Q: What does HSE give for the (11-20) surface of Ta2NbSiC4 [P3m1] (8.2 Å film) (remark: doubtful: it includes the strain energy of another functional's geometry)?
A: The surface energy is 2.0 J/m2.

Q: What does DFT-LDA give for a GaTi2(001) slab [Cmcm, orthorhombic] (6.8 Å film) (remark: doubtful: it includes the strain energy of another functional's geometry)?
A: The surface energy is 2.1 J/m2.

Q: What does r²SCAN give for a Rh3Mn2Sb(11-20) slab [P-3m1, trigonal] (8.7 Å film)?
A: The surface energy is 1.6 J/m2.

Task: estimate the MACE-MPA-0 (machine-learned potential) result for the (110) surface of SrLa2 [I4/mmm] (5.3 Å film).
Answer: surface energy 0.5 J/m2

Q: What does optB88-vdW give for a Co4NbTi5(110) slab [P4/mmm, tetragonal] (6.3 Å film) (remark: doubtful: it includes the strain energy of another functional's geometry)?
A: The surface energy is 2.1 J/m2.

Task: estimate the PET-MAD-S 1.6 (machine-learned potential) result for a NiMg5(110) slab [P4/mmm, tetragonal] (6.6 Å film).
Answer: surface energy 0.9 J/m2

Task: estimate the N12 result for a GaCu2La2(101) slab [P4/mbm, tetragonal] (7.0 Å film).
Answer: surface energy 1.1 J/m2

Task: estimate the r²SCAN result for the (110) surface of SrY4Rh5 [P4/mmm] (7.2 Å film).
Answer: surface energy 1.3 J/m2